First-principles data

DFT-LDA predicts that Ga2SbBr (space group P-6m2) has an atomic volume of 27.8 Å³/atom.

WC predicts that Sc2InAlN4 (space group P2/m) has a calculated energy gap of 1.37 eV.